Calculated properties

MgInAlO4 (space group P2/m) was studied in r2SCAN+U, scaled to measurement, where its Mn⁴⁺ ²E emission energy (r2SCAN+U) equals 1.91 eV. The (1 1 1) surface of Hf2ReAl (space group Fm-3m) was studied in r2SCAN+rVV10, where its surface formation energy equals 2.43 J m⁻². Within HSE (32% exact exchange) with Kumagai-Oba charge correction, O in Al10Ga36In2N48 at +1.5% strain is found to have a depth of E(+/−) of -0.386 eV and a Franck-Condon ionization energy of 0.889 eV. Within DFT-r2SCAN, ScCuSn (space group P63mc) is found to have a crystallographic density Dx of 6.59 g/cm^3, an energy above the convex hull of competing phases of 18 meV/atom, a cohesion energy of 4.30 eV atom⁻¹ and a DOS at EF of 0.15 per eV per atom. Within DFT-PBE, the (0 0 1) surface of CsOs4P3 (space group P4/mmm) is found to have a surface formation energy of 0.27 J m⁻². Within DFT-r2SCAN, ZnBeO2 (space group Pna21) is found to have a heat of formation of -2.28 eV atom⁻¹. ZnNH (zinc imide) (space group P213) was studied in DFT-r2SCAN, where its crystallographic density Dx equals 3.83 g/cm^3 and its cohesion energy equals 3.09 eV atom⁻¹. Within DFT-r2SCAN, WN2 (space group P-6m2) is found to have a heat of formation of -0.36 eV atom⁻¹. Si with 1×10¹⁷ cm⁻³ Al at +0.6% strain was studied in effective-mass theory with HSE06 parameters, where its root-mean-square radius √⟨r²⟩ equals 2.64 nm. Within DFT-r2SCAN, the (0 0 1) surface of ZrGa3 (space group I4/mmm) is found to have a surface formation energy of 1.61 J m⁻². Rb2ThH6 (space group P-62m) was studied in DFT-r2SCAN, where its crystallographic density Dx equals 4.34 g/cm^3, its energy above the convex hull of competing phases equals -3 meV/atom and its cohesion energy equals 2.80 eV atom⁻¹. Mg2PtF2 (space group P-3m1) was studied in DFT-r2SCAN, where its bulk elastic modulus equals 49 GPa. the HO-Si-CH2-Si(O)-NH2 dimer structure at ε = −1% was studied in DFT-PBE, where its destabilisation due to strain and steric congestion equals 0.86 eV per dimer. TlAlO2 (space group Pna21) was studied in DFT-HSE06, where its calculated minimum direct energy gap equals 3.65 eV. alpha-cristobalite SiO2 (space group P41212) was studied in r2SCAN+rVV10, where its magnetic moment per atom equals 0.00 μB per atom. AgBe2InTe4 (space group I-4) was studied in DFT-HSE06, where its calculated minimum direct energy gap equals 1.64 eV. Li3AgO2 (space group Iba2) was studied in DFT-r2SCAN, where its ε_elec from r2SCAN equals 4.33. NV⁻ in diamond with cap Ge and back Ge at (+2, +1.2, +2)% strain was studied in ΔSCF r2SCAN, where its zero-phonon line equals 1.404 eV. Within DFT-HSE06, In4TiGe3O14 (space group P21/m) is found to have a calculated minimum direct energy gap of 3.28 eV. Within DFT-PBE, BaAu2 (space group P6/mmm) is found to have a heat of formation of -0.76 eV atom⁻¹. Within DFT-PBE, Rh6PbP4 (space group P-6m2) is found to have an average volume per atom of 14.6 Å³ per atom. Within DFT-r2SCAN, the (1 1 4) surface of ZrGa2Al (space group I4/mmm) is found to have a vacuum work function of 4.23 eV. YTeI (space group Pmmn) was studied in rev-vdW-DF2, where its average volume per atom equals 37.7 Å³ per atom. Within PBEsol, Si: silicon with 1 B and 3 O added, and 1 Si removed, in charge state −1, structure 887a03 is found to have a relative energy (starting structure = 0) of -0.07 eV. Within BEEF-vdW, ordered Mg0.75Zn0.25Te (space group P-43m) is found to have an average volume per atom of 35.9 Å³ per atom. Within DFT-r2SCAN, the (111) surface of AcAuTl (space group F-43m) is found to have a surface formation energy of 0.75 J m⁻². Cs2CaSnCl6 (space group Fm-3m) was studied in r2SCAN+rVV10, where its average volume per atom equals 32.5 Å³ per atom. Within r2SCAN, AlAs with Be impurities at 10^18.1 cm⁻³, grown at 600 °C under conditions corresponding to 0.55 on a scale from anion-poor (0) to anion-rich (1) is found to have a log₁₀ of the valence-band hole concentration in cm⁻³ of 17.94, an acceptor ionization energy of 0.0578 eV, a log10(compensating charge concentration [cm^-3]) of 12.29 and a thermodynamic supersaturation of -0.278 eV. Interstitial H in LuMg3 (space group I-43m) was studied in DFT-r2SCAN, where its single-atom hydrogen binding energy in the host equals 0.99 eV, its relaxation volume of one H interstitial equals 1.3 Å^3 and its net spin moment change of the simulation cell after inserting one hydrogen atom equals 0.00 μB. Within DFT-r2SCAN, PbBeF6 (space group P21/c) is found to have a heat of formation of -2.53 eV atom⁻¹. AlSi38BC38N2 (space group Pm) was studied in DFT-r2SCAN, where its heat of formation equals -0.32 eV atom⁻¹. Hydrogen at an interstitial site in LaNdThAl6 (space group P-6m2) was studied in DFT-r2SCAN (remark: 4f moments left out), where its single-atom hydrogen binding energy in the host equals 0.51 eV, its relaxation volume of one H interstitial equals -1.5 Å^3 and its net spin moment change of the simulation cell after inserting one hydrogen atom equals 0.00 μB.